Within r²SCAN, orthorhombic LiCuPdO4 (lithium copper palladium oxide) (No. 74) is found to have a dNN(Li–O) of 1.97 Å, a dNN(Cu–O) of 1.98 Å and a dNN(Pd–O) of 2.00 Å. tetragonal SrFeSi4O10 (No. 130) was studied in r2SCAN+U, where its dNN(Si–O) equals 1.59 Å, its dNN(Fe–O) equals 2.00 Å and its dNN(Sr–O) equals 2.52 Å. Within r2SCAN+rVV10, NaNpPo2 (R-3m) is found to have a dNN(Np–Po) of 3.24 Å and a dNN(Na–Po) of 3.30 Å. Within r2SCAN+U+rVV10, trigonal TlCrSnBr6 (thallium chromium tin bromide) (No. 149) is found to have a dNN(Cr–Br) of 2.53 Å, a dNN(Sn–Br) of 2.96 Å and a dNN(Tl–Br) of 3.24 Å. Within r2SCAN+rVV10, RbLiBeBr4 (P21/m) is found to have a dNN(Be–Br) of 2.15 Å, a dNN(Li–Br) of 2.51 Å and a dNN(Rb–Br) of 3.41 Å. monoclinic Ba2ZnSi (barium zinc silicide) (No. 11) was studied in r²SCAN, where its dNN(Zn–Si) equals 2.62 Å and its dNN(Ba–Zn) equals 3.40 Å. Within r²SCAN, Ni4CuGa3 (P4/mmm) is found to have a dNN(Ni–Ga) of 2.48 Å and a dNN(Ni–Cu) of 2.50 Å. monoclinic Na2ScMoO4 (sodium scandium molybdenum oxide) (No. 10) was studied in r2SCAN+U, where its dNN(Sc–O) equals 2.13 Å, its dNN(Mo–O) equals 2.16 Å and its dNN(Na–O) equals 2.39 Å. Within r²SCAN, hexagonal HoHTe (No. 187) is found to have a dNN(Ho–H) of 2.29 Å and a dNN(Ho–Te) of 3.11 Å. Within r²SCAN, Mg2RhGeSi (C2/m) is found to have a dNN(Rh–Si) of 2.34 Å, a Ge–Ge nearest-neighbor distance of 2.50 Å, a dNN(Mg–Ge) of 2.79 Å and a dNN(Mg–Si) of 2.81 Å. monoclinic Hg2ZnBr6 (mercury zinc bromide) (No. 15) was studied in r2SCAN+rVV10, where its dNN(Zn–Br) equals 2.38 Å and its dNN(Hg–Br) equals 2.53 Å. orthorhombic Mg5Pt6Ga intermetallic (No. 71) was studied in r²SCAN, where its dNN(Pt–Ga) equals 2.67 Å and its dNN(Mg–Pt) equals 2.70 Å. Within r²SCAN, Rh3Si2 (P-3m1) is found to have a dNN(Rh–Si) of 2.38 Å. monoclinic NiIr intermetallic (No. 12) was studied in r²SCAN, where its dNN(Ni–Ir) equals 2.55 Å. Within r²SCAN, tetragonal LiAmCl4 (lithium americium chloride) (No. 88) is found to have a dNN(Li–Cl) of 2.40 Å and a dNN(Am–Cl) of 2.82 Å. orthorhombic TeSe (No. 63) was studied in r2SCAN+rVV10, where its dNN(Te–Se) equals 2.91 Å. KTl2NdI6 (R3) was studied in r2SCAN+rVV10, where its dNN(Nd–I) equals 3.11 Å, its dNN(K–I) equals 3.39 Å and its dNN(Tl–I) equals 3.44 Å. Within r2SCAN+U, triclinic NaLi2NpBr8 (sodium lithium neptunium bromide) (No. 2) is found to have a dNN(Li–Br) of 2.47 Å, a dNN(Np–Br) of 2.67 Å and a dNN(Na–Br) of 2.89 Å. monoclinic Cs4OBrF (No. 11) was studied in r2SCAN+rVV10, where its dNN(Cs–F) equals 2.69 Å, its dNN(Cs–O) equals 2.71 Å and its dNN(Cs–Br) equals 3.62 Å. Within r²SCAN, orthorhombic ZrVGa2 intermetallic (No. 62) is found to have a Ga–Ga nearest-neighbor distance of 2.55 Å, a dNN(V–Ga) of 2.62 Å and a dNN(Zr–Ga) of 2.77 Å. orthorhombic Mg2Cu3 intermetallic (No. 64) was studied in r²SCAN, where its Cu–Cu nearest-neighbor distance equals 2.38 Å and its dNN(Mg–Cu) equals 2.68 Å. Within r2SCAN+rVV10, CsRbSe (Pnma) is found to have a dNN(Rb–Se) of 3.37 Å and a dNN(Cs–Se) of 3.62 Å. Within r²SCAN, trigonal Y3IrAg2 intermetallic (No. 164) is found to have a dNN(Y–Ag) of 3.02 Å and a dNN(Y–Ir) of 3.02 Å. Within r²SCAN, monoclinic AgAlSi2O6 (No. 15) is found to have a dNN(Si–O) of 1.59 Å, a dNN(Al–O) of 1.72 Å and a dNN(Ag–O) of 2.23 Å.